Al in place of one Ti atom 1.3 Å below the Al-terminated Al3Ti(110) surface by BEEF-vdW on rescaled rev-vdW-DF2 geometries (remark: the same calculation in rev-vdW-DF2 missed its lab check on pure metals) => E_f(Al_Ti) with respect to solid Al and Ti 1.68 eV, segregation energy ΔE_seg referenced to a like site 4.0 Å beneath the surface (negative values favour this site) -0.01 eV
substitutional Mg impurity at a lattice site 3.6 Å beneath the (100) surface of Cu by RPBE on rescaled rev-vdW-DF2 geometries (remark: the same calculation in rev-vdW-DF2 missed its lab check on pure metals) => E_f(Mg_Cu) with respect to solid Mg and Cu -0.14 eV, segregation energy ΔE_seg referenced to a like site 5.4 Å beneath the surface (negative values favour this site) -0.01 eV
substitutional Cl at the Al site 4.4 Å below the Al/Ir-terminated IrAl(110) surface by RPBE on rescaled rev-vdW-DF2 geometries (remark: the same calculation in rev-vdW-DF2 missed its lab check on pure metals) => reaction energy for substituting Cl for Al, consuming HCl(g) and yielding ½ H2(g) and Al(s) 7.58 eV
one B-for-Si substitution 1.4 Å deep in NiSi2(111) with Si termination by r²SCAN+rVV10 on rescaled rev-vdW-DF2 geometries (remark: the same calculation in rev-vdW-DF2 missed its lab check on pure metals) => substitutional impurity formation energy (μ_B set by gaseous BH3 minus 3/2 H2, μ_Si by bulk solid Si) 0.49 eV, segregation energy ΔE_seg referenced to a like site 4.6 Å beneath the surface (negative values favour this site) 0.03 eV
Al in place of one Si atom 5.6 Å below the Si-terminated ZrSi2(021) surface, axes c < a < b by RPBE on rescaled rev-vdW-DF2 geometries (remark: the same calculation in rev-vdW-DF2 missed its lab check on pure metals) => E_f(Al_Si) with respect to solid Al and Si 0.51 eV
substitutional Si atom in the top layer of Rh(100) by rev-vdW-DF2 (remark: this method missed its lab check on pure metals) => E_f(Si_Rh) with respect to solid Si and Rh -1.78 eV, segregation energy ΔE_seg referenced to a like site 3.7 Å beneath the surface (negative values favour this site) -0.69 eV
Ge_Al in Al3Sc(111) (Al/Sc-terminated, site depth 2.5 Å) by BEEF-vdW on rescaled rev-vdW-DF2 geometries (remark: the same calculation in rev-vdW-DF2 missed its lab check on pure metals) => E_f(Ge_Al) with respect to solid Ge and Al -0.04 eV, segregation energy ΔE_seg referenced to a like site 4.9 Å beneath the surface (negative values favour this site) -0.16 eV
Si-terminated tetragonal WSi2(112) surface with one Si atom at 0.5 Å depth replaced by Ga by rev-vdW-DF2 (remark: this method missed its lab check on pure metals) => substitutional impurity formation energy (μ_Ga set by gaseous GaH3 minus 3/2 H2, μ_Si by bulk solid Si) -1.45 eV, segregation energy ΔE_seg referenced to a like site 4.4 Å beneath the surface (negative values favour this site) -0.61 eV